{"formula": "cubic TiPbO3", "sg": "Pm-3m, no. 221", "case": "started as Pmmm", "xc": "WC", "remark": "doubtful: it includes the strain energy of another functional's geometry", "energy per atom referenced to the P4mm structure [meV/atom]": -5.44}